First-principles data

Calculations on FeLuSi (Pnma) with DFT-r2SCAN yield an atomic volume of 15.5 A^3/atom.